Simulation summary

## Bi3SbS6 (1 1 0) [Cmc21], slab thickness = 8.5 Å
PET-MAD-S 1.6 (machine-learned potential) results
surface energy: 0.17 J/m²

## ordered Rb0.5K0.5Br0.5I0.5 (1 1 0) [P4/mmm], slab thickness = 13.8 Å
PBEsol results
surface energy: 0.10 J/m²

## CdHgZnS3 (1 0 0) [P21], slab thickness = 6.0 Å
r2SCAN results
surface energy: 0.38 J/m²

## CaCuBi (1 1 0) [F-43m], slab thickness = 9.3 Å
PET-MAD-S 1.6 (machine-learned potential) results
surface energy: 0.80 J/m²